## Zn4P6N12S (I-43m, cubic), nitrogen antisite on the zinc site (NZn)
HSE results
(+2/+1) double donor level above the valence band: 1.47 eV
(+2/+1) double donor level below the conduction band: 4.35 eV
(+1/0) donor level above the valence band: 1.80 eV
(+1/0) donor level below the conduction band: 4.03 eV

## Ba4Sb6O19 (I23), Cl on O's site, site 2a at 0 0 0
HSE results
(+1/0) donor level above the valence band: 2.73 eV
(+1/0) donor level below the conduction band: 0.05 eV